Simulation summary

| crystal | space group | theory | result |
|---|---|---|---|
| AlAuMg | No. 62 | r²SCAN | principal EFG component Vzz at the Mg site 0.82 ×10²¹ V/m²; asymmetry parameter of the electric field gradient at Mg 0.15; unsigned quadrupole coupling constant (QCC) of Mg 3.96 MHz; highest zero-field quadrupole resonance frequency of the Mg nuclei 1.18 MHz; principal EFG component Vzz at the Al site -1.08 ×10²¹ V/m²; asymmetry parameter of the electric field gradient at Al 0.33 |
| CrGaGeO6 | No. 102 | r2SCAN+U | principal EFG component Vzz at the Ga site 1.95 ×10²¹ V/m²; asymmetry parameter of the electric field gradient at Ga 0.14; unsigned quadrupole coupling constant (QCC) of Ga 8.08 MHz; highest zero-field quadrupole resonance frequency of the Ga nuclei 4.05 MHz; principal EFG component Vzz at the Cr site 8.00 ×10²¹ V/m²; asymmetry parameter of the electric field gradient at Cr 0.25 |